DFT results

Ga4BAs3Sb2 in No. 160, B_{Ga}^{×} center (site 1 of 4), 40-atom supercell
functional: DFT-HSE06
computed E_gap (HOMO-LUMO): 0.196 eV

ZrO2 in P42/nmc, Au substituting for Zr, 1 in 16
functional: vdW-DF-cx
computed E_gap (HOMO-LUMO): 0.371 eV

InGaSTe in P-6m2, P substituting for Te, 1 in 8
functional: r²SCAN+rVV10
computed E_gap (HOMO-LUMO): 0.000 eV

InGa6As6Sb in Cm
functional: DFT-PBEsol
computed E_gap (HOMO-LUMO): 0.000 eV

TaAs in No. 109, Si_{As} center, 1 in every 18 substituted
functional: DFT-PBEsol
computed E_gap (HOMO-LUMO): 0.000 eV

InGaAs2 in No. 21
functional: DFT-PBEsol
computed E_gap (HOMO-LUMO): 0.022 eV

beta-cristobalite SiO2 in I-42d, Ir substituting for Si, 1 in 16
functional: HISS
computed E_gap (HOMO-LUMO): 3.779 eV
net μ_spin per cell: 3 Bohr magnetons
largest atomic spin magnetic moment: 1.578 Bohr magnetons

chalcopyrite CdGeAs2, Ru_{Ge} center, doped with 10% ruthenium
functional: DFT-PBEsol
computed E_gap (HOMO-LUMO): 0.031 eV

Cu2GeS2Te in Imm2
functional: DFT (LDA)
computed E_gap (HOMO-LUMO): 0.148 eV

SnGe12Si3 in No. 156, As_{Si} center (site 2 of 3), 1 in every 9 substituted
functional: DFT-HSE06
remark: doubtful: the moment doesn't fit the electron count, so bands are partly filled on this k-mesh
computed E_gap (HOMO-LUMO): 0.000 eV
net μ_spin per cell: 0.501 Bohr magnetons
largest atomic spin magnetic moment: 0.032 Bohr magnetons

Cd5HgSe4Te2 in No. 156, O_{i}^{×} center, 36-atom supercell
functional: B3PW91
remark: doubtful: the run may have ended in a false, metastable or unconverged electronic or spin state
computed E_gap (HOMO-LUMO): 0.076 eV

Mg3MnN3 in No. 63, V_{N}^{×} center (5-fold site), 28-atom supercell
functional: r²SCAN+rVV10
computed E_gap (HOMO-LUMO): 0.172 eV